Computed values

We ran r²SCAN+SOC on YHfB4 in Pmmm, #47 and found that its volume is 10.9 Å³ per atom.
When TiSn3S6Te2 in P3m1 is calculated with mTASK, the density of states within about 0.4 eV of the Fermi level is 0.164 states/eV per atom.
We ran PBEsol on Ga2ZnLa in R-3m, #166 (remark: without LO-TO splitting) and found that its highest zone-center phonon frequency is 204 cm⁻¹.
When Zr2Ti3Ir in R-3m is calculated with PBEsol+DMFT, the largest lasting moment of a d shell in the paramagnet is 0.168 μB, the largest instantaneous moment of a d shell is 1.633 μB and the mass enhancement of the quasiparticles is 1.137.
When GeSc2Te4 in R-3m is calculated with rVV10, the volume is 30.1 Å³ per atom.
We ran HSE06 on NaCaLaBr6 in P3 and found that its elastic constant C33 is 45.61 GPa, its elastic constant C44 is 19.26 GPa, its Poisson's ratio (Hill average) is 0.320, its longitudinal speed of sound in a polycrystal is 3.380 km/s, its transverse speed of sound in a polycrystal is 1.738 km/s and its elastic Debye temperature is 190.0 K.
We ran HSE06 on K2NiF4-type ZrBa2O4 ([110], [001] shear strain component = +6.75%) and found that its mean distance to the nearest neighbour is 2.251 Å and its longest distance from Ba to its first shell of neighbours is 3.043 Å.
When CdBr3 in C2 is calculated with HSE06, the calculated band gap is 3.56 eV.
When HgCN2 in P2_1/c, #14 (biaxial ε_∥ = -1.5%, (010) plane) is calculated with r²SCAN+rVV10, the energy relative to the unstrained cell is 1.575 meV/atom and the mean in-plane stress, positive in tension is -1.162 GPa.
When LiSc2NbO6 in R3 (+4.5% biaxial strain in the (0001) plane) is calculated with PBEsol, the lowest optical phonon at the zone centre (negative if imaginary) is 142.4 cm⁻¹.
When TiNiGe in P4/nmm is calculated with HSE06 (remark: doubtful: it includes the strain energy of another functional's geometry), the formation energy is -0.67 eV per atom.
When Zn2Be3S5 in R3m, #160 is calculated with HSE12, the calculated band gap is 3.98 eV.